First-principles data

* Mn₂CoGa (P4mm, no. 99), on the lattice of Mn2CoAl: PBEsol+SOC density of states within about 0.2 eV of the Fermi level 0.923 states/eV per atom, largest spin moment on one atom 2.905 μB, largest orbital moment on one atom, in size 0.043 μB